{"formula": "Au4LuSr", "sg": "P4/mmm, No. 123", "xc": "PBEsol with the coupling to phonons", "Sommerfeld coefficient [mJ/(mol K²)]": 7.24}
{"formula": "Sn3InIrRu", "sg": "R3m, No. 160", "xc": "PBEsol with the coupling to phonons", "Sommerfeld coefficient [mJ/(mol K²)]": 18.54}